Simulation summary

Q: What does r2SCAN give for Ti3VS6 in R-3, #148?
A: The mean Bader charge on titanium atoms is 1.75 e, the mean Bader charge on vanadium atoms is 1.40 e and the mean Bader charge on sulfur atoms is -1.11 e.

Task: estimate the r2SCAN result for Cr3PdPt12 in P4/mmm, #123.
Answer: mean Bader charge on chromium atoms 1.20 e, mean Bader charge on palladium atoms 0.16 e and mean Bader charge on platinum atoms -0.31 e

Q: What does r2SCAN give for VNi4Ga in C2/m, #12?
A: The mean Bader charge on vanadium atoms is 1.12 e, the mean Bader charge on nickel atoms is -0.33 e and the mean Bader charge on gallium atoms is 0.21 e.

Task: estimate the r2SCAN+rVV10 result for BaSrZnAl in R3m, #160.
Answer: mean Bader charge on barium atoms 0.85 e, mean Bader charge on strontium atoms 0.90 e, mean Bader charge on zinc atoms -1.33 e and mean Bader charge on aluminum atoms -0.43 e

Q: What does r2SCAN give for Sr3Tl5 in Cmcm?
A: The mean Bader charge on strontium atoms is 1.35 e and the mean Bader charge on thallium atoms is -0.81 e.

Task: estimate the r2SCAN+rVV10 result for TlHg5Cl11 in C2/m, #12.
Answer: mean Bader charge on thallium atoms 0.80 e, mean Bader charge on mercury atoms 0.90 e and mean Bader charge on chlorine atoms -0.48 e

Q: What does r2SCAN give for Ho2Co2Al in Immm, #71?
A: The mean Bader charge on holmium atoms is 1.35 e, the mean Bader charge on cobalt atoms is -1.53 e and the mean Bader charge on aluminum atoms is 0.35 e.

Q: What does r2SCAN give for La2TiAu3Ge4 in P-4m2, #115?
A: The mean Bader charge on lanthanum atoms is 1.61 e, the mean Bader charge on titanium atoms is 1.23 e, the mean Bader charge on gold atoms is -1.06 e and the mean Bader charge on germanium atoms is -0.32 e.

Task: estimate the r2SCAN+rVV10 result for LaEuI4 in C2/c.
Answer: mean Bader charge on lanthanum atoms 1.40 e, mean Bader charge on europium atoms 1.49 e and mean Bader charge on iodine atoms -0.72 e

Task: estimate the r2SCAN result for ScZnIn2 in Cmcm.
Answer: mean Bader charge on scandium atoms 1.39 e, mean Bader charge on zinc atoms -0.38 e and mean Bader charge on indium atoms -0.51 e

Q: What does r2SCAN give for LuAlSi in Cmcm, #63?
A: The mean Bader charge on lutetium atoms is 1.49 e, the mean Bader charge on aluminum atoms is 0.90 e and the mean Bader charge on silicon atoms is -2.40 e.

Q: What does r2SCAN give for V2Ga3Al4 in C2/m, #12?
A: The mean Bader charge on vanadium atoms is 0.38 e, the mean Bader charge on gallium atoms is -0.74 e and the mean Bader charge on aluminum atoms is 0.36 e.

Q: What does r2SCAN give for Sc3Ru3SiSb2 in P-62m, #189?
A: The mean Bader charge on scandium atoms is 1.56 e, the mean Bader charge on ruthenium atoms is -0.84 e, the mean Bader charge on silicon atoms is 0.10 e and the mean Bader charge on antimony atoms is -1.14 e.

Q: What does r2SCAN+rVV10 give for CsC2N2I3 in Pmmn, #59?
A: The mean Bader charge on cesium atoms is 0.87 e, the mean Bader charge on carbon atoms is 0.77 e, the mean Bader charge on nitrogen atoms is -1.33 e and the mean Bader charge on iodine atoms is 0.09 e.

Q: What does r2SCAN give for Ta4Ni2C in Fd-3m, #227?
A: The mean Bader charge on tantalum atoms is 1.00 e, the mean Bader charge on nickel atoms is -0.94 e and the mean Bader charge on carbon atoms is -2.11 e.

Q: What does r2SCAN give for CaCoGa6 in P4/mmm, #123?
A: The mean Bader charge on calcium atoms is 1.37 e, the mean Bader charge on cobalt atoms is -0.58 e and the mean Bader charge on gallium atoms is -0.13 e.

Task: estimate the r2SCAN+U result for BaYVO4 in Pnma.
Answer: mean Bader charge on barium atoms 1.55 e, mean Bader charge on yttrium atoms 2.18 e, mean Bader charge on vanadium atoms 1.88 e and mean Bader charge on oxygen atoms -1.40 e

Task: estimate the r2SCAN result for Sc2RhSi2 in C2/m, #12.
Answer: mean Bader charge on scandium atoms 1.55 e, mean Bader charge on rhodium atoms -1.44 e and mean Bader charge on silicon atoms -0.83 e

Task: estimate the r2SCAN result for PdAsSe in P2_1/c, #14.
Answer: mean Bader charge on palladium atoms 0.05 e, mean Bader charge on arsenic atoms 0.27 e and mean Bader charge on selenium atoms -0.32 e

Task: estimate the r2SCAN result for AuCr4S8 in F-43m, #216.
Answer: mean Bader charge on gold atoms 0.34 e, mean Bader charge on chromium atoms 1.39 e and mean Bader charge on sulfur atoms -0.74 e

Task: estimate the r2SCAN+rVV10 result for La6Si2SbTe3 in C2/m, #12.
Answer: mean Bader charge on lanthanum atoms 1.57 e, mean Bader charge on silicon atoms -1.91 e, mean Bader charge on antimony atoms -1.63 e and mean Bader charge on tellurium atoms -1.32 e

Q: What does r2SCAN give for Zr2CrB6 in P6/mmm, #191?
A: The mean Bader charge on zirconium atoms is 1.66 e, the mean Bader charge on chromium atoms is 1.07 e and the mean Bader charge on boron atoms is -0.73 e.

Task: estimate the r2SCAN result for VMoCoPt in Pmmm, #47.
Answer: mean Bader charge on vanadium atoms 1.08 e, mean Bader charge on molybdenum atoms 0.47 e, mean Bader charge on cobalt atoms -0.16 e and mean Bader charge on platinum atoms -1.39 e

Task: estimate the r2SCAN result for Y3Au2Al3 in P-62m.
Answer: mean Bader charge on yttrium atoms 1.66 e, mean Bader charge on gold atoms -2.03 e and mean Bader charge on aluminum atoms -0.30 e